Simulation summary

According to r²SCAN+rVV10, the reaction [C2H5O]* + Ru(tmm)(CO)3 → [C2H5O]Ru(tmm)(CO)2* + CO (Ru(tmm)(CO)3 = tricarbonyl(trimethylenemethane)ruthenium) at a full inhibitor layer of ethanol (bound by EtOH + OH* → C2H5O* + H2O; 4.1 per nm²) on a-TiO2 (4.1 OH/nm²) (1.46 nm² cell) (remark: not checked against measurements; one patch of a glass that a learned potential made) has a ΔE, separated reactants → adsorbed products of 0.71 eV.